First-principles data

HSE06 run on gallium phosphide (GaP), gallium–phosphorus divacancy, charge -3, spin 1/2, about Cs symmetry, nucleus: P with 4 Ga at 2.35 to 2.41 Å, 2.41 Å from the atom with the most spin (remark: the isotropic part lacks core polarization) finished: isotropic component of the phosphorus-31 hyperfine tensor = 150 MHz, ³¹P anisotropic hyperfine coupling constant b (A∥ = a + 2b) = 14.5 MHz
DD-PBE0 on HSE06 geometries run on indium phosphide (InP), vacant P site, charge +2, spin 1/2, about C3v symmetry, nucleus: P with 4 In at 2.51 to 2.59 Å, 5.05 Å from the atom with the most spin, mean of 3 alike (remark: this charge is never the stable one; the isotropic part lacks core polarization) finished: isotropic component of the phosphorus-31 hyperfine tensor = 2.15 MHz, ³¹P anisotropic hyperfine coupling constant b (A∥ = a + 2b) = 5.58 MHz
PBEsol on HSE06 geometries run on β-silicon nitride, defect pair of an O substitutional on N and a P substitutional on Si, charge -1, spin 1/2, on the N site with 3 Si at a mean 1.73 Å, about C1 symmetry, nucleus: P with 2 N at 1.74 to 1.76 Å, part of the defect and with the most spin (remark: this charge is never the stable one; the isotropic part lacks core polarization; in a test radical the isotropic part was over 25% off the all-electron value) finished: isotropic component of the phosphorus-31 hyperfine tensor = 239 MHz, ³¹P anisotropic hyperfine coupling constant b (A∥ = a + 2b) = 237 MHz
PBEsol on HSE06 geometries run on alpha-quartz SiO2 (P3221), P on O's site, charge +1, spin 1, about C1 symmetry, nucleus: P with 2 Si at 2.21 to 2.23 Å, part of the defect and with the most spin (remark: the ground state is unsure; the isotropic part lacks core polarization; in a test radical the isotropic part was over 25% off the all-electron value) finished: isotropic component of the phosphorus-31 hyperfine tensor = 417 MHz, ³¹P anisotropic hyperfine coupling constant b (A∥ = a + 2b) = -137 MHz